Calculated properties

[PBE0] InAlN2 in R3m, C substituting for N (next to 1 Al and 3 In), 1 in 14: calculated width of the largest electronic gap close to E_F = 1.143 eV, calculated ε(lowest unoccupied) − ε(highest occupied) = 0.000 eV, total spin magnetic moment of the cell = 1 μB, maximum local spin moment = 0.266 μB [measured: Al0.5In0.5N (alloy, wurtzite, P63mc): optical gap = 2.56 eV (film, sputtered on sapphire, degenerate n-type 10^20-10^21 cm-3, Burstein-Moss shifted)]